{"compound": "O dangling bond (backed by two Al) with F in place of the O near the interface of amorphous Al2O3 on monolayer WSe2", "system": "in the amorphous Al₂O₃, 1.5 Å away from interface 1", "method": "r²SCAN+rVV10", "remark": "one site in one model; shallow levels aren't counted", "stable charge across the gap of monolayer WSe2 [e]": 0.00}